Simulation summary

When hafnium niobium nitride (HfNb4N) [I4/mmm, #139] is calculated with r2SCAN, the density ρ is 9.57 g/cm3, the energy above the lowest-energy combination of other phases is 60 meV per atom, the cohesive energy is 6.73 eV atom⁻¹ and the total DOS at the Fermi energy is 0.80 per eV per atom.

We ran r2SCAN on zinc beryllium oxide (ZnBe15O16) [P-4m2, #115] and found that its density ρ is 3.34 g/cm3, its energy above the lowest-energy combination of other phases is 28 meV per atom and its cohesive energy is 6.11 eV atom⁻¹.

When Ag2InGaTe3Se [P1, #1] is calculated with r2SCAN, the density ρ is 5.81 g/cm3, the energy above the lowest-energy combination of other phases is 14 meV per atom and the cohesive energy is 2.93 eV atom⁻¹.

We ran r2SCAN on Mg2TiN2F2 [R-3m, #166] and found that its density ρ is 3.60 g/cm3, its energy above the lowest-energy combination of other phases is 67 meV per atom and its cohesive energy is 5.25 eV atom⁻¹.

We ran r2SCAN on BeSiP2 [Pmc21, #26] and found that its density ρ is 2.47 g/cm3, its energy above the lowest-energy combination of other phases is 16 meV per atom and its cohesive energy is 4.25 eV atom⁻¹.

We ran r2SCAN on CdGa4ON4 [P3m1, #156] (no spin) and found that its density ρ is 6.33 g/cm3 and its cohesive energy is 4.15 eV atom⁻¹.

We ran r2SCAN+rVV10 on Tl4Si2Te5Se [P-1, #2] and found that its density ρ is 7.00 g/cm3, its energy above the lowest-energy combination of other phases is 2 meV per atom and its cohesive energy is 3.17 eV atom⁻¹.

When Os2N [P63/mmc] is calculated with r2SCAN, the density ρ is 19.31 g/cm3, the cohesive energy is 6.26 eV atom⁻¹ and the total DOS at the Fermi energy is 0.643 per eV per atom.